DFT results

r2SCAN+rVV10 predicts that the band of the bend of SiH bonded to three Si (the lower in wavenumber of 2 such; one mode per cell) at the reacting site after the step Si2H5* → SiH* + SiH4(g) (at two bonded surface atoms (Si-Si2H5 and Si-H)) on Si(110) surface with all other sites capped by H (1.3 nm² supercell) (remark: the product may have lower forms) has a harmonic wavenumber of 603 cm-1 and a harmonic wavenumber with D in place of H of 455 cm-1.

RPBE at r2SCAN's lattice gives C on O's site next to Ge on Si's site in alpha-quartz SiO2 [P3221] (charge 0, C1 symmetry, local vibrational mode: the only one, an asymmetric Si-C-Ge stretch, in a phonon gap) (remark: its lab check passed, but had no case like this) a harmonic wavenumber of 1006 cm-1.

PBEsol gives the band of the C-H stretch of CH2 bonded to C and N (the lower in wavenumber of 2 such; 4 modes per cell) at the reacting site after the step N-H* + Hf(NEtMe)4 → N-Hf(NEtMe)3* + HNEtMe on β-Si<sub>3</sub>N<sub>4</sub>(0001) (NH<sub>2</sub>: 6.0 nm⁻², NH: 6.0 nm⁻²) (1.5 nm² supercell) (remark: such values missed their lab check in r2SCAN+rVV10; the product may have lower forms) a harmonic wavenumber (intensity-weighted mean) of 2805 cm-1.